{"compound": "(100)-oriented TaSiAs surface", "space_group": "No. 129", "system": "7.0 Å thin film", "method": "LDA", "DOS within ~0.2 eV of E_F [states/eV per atom]": 0.642}
{"compound": "In2Te3", "space_group": "No. 166", "method": "r2SCAN+rVV10", "DOS within ~0.2 eV of E_F [states/eV per atom]": 0.218}
{"compound": "(100)-oriented Cu4Co surface", "space_group": "No. 12", "system": "3.7 Å thin film", "method": "PBEsol", "DOS within ~0.2 eV of E_F [states/eV per atom]": 0.861, "DOS spin polarization near E_F [%]": -62.19, "largest atomic spin magnetic moment [μB]": 1.773}
{"compound": "(010)-oriented ordered W0.5Mo0.5Si2 surface", "space_group": "No. 65", "system": "3.9 Å thin film", "method": "RPBE", "DOS within ~0.2 eV of E_F [states/eV per atom]": 1.101}
{"compound": "MoSnS2Se2", "space_group": "No. 6", "method": "r2SCAN+rVV10", "DOS within ~0.2 eV of E_F [states/eV per atom]": 0.290}
{"compound": "CuAl2", "system": "thin (101)-oriented layer, ~8 Å thick, outermost Cu replaced by Zn", "method": "PBEsol", "remark": "doubtful", "DOS within ~0.2 eV of E_F [states/eV per atom]": 0.365}
{"compound": "(110)-oriented Ni2WTi surface", "space_group": "No. 123", "system": "7.5 Å thin film", "method": "r2SCAN+rVV10", "DOS within ~0.2 eV of E_F [states/eV per atom]": 0.966, "DOS spin polarization near E_F [%]": 12.14, "largest atomic spin magnetic moment [μB]": 0.791}
{"compound": "(100)-oriented BiYNa surface", "space_group": "No. 139", "system": "9.6 Å thin film", "method": "PBEsol", "DOS within ~0.2 eV of E_F [states/eV per atom]": 0.824}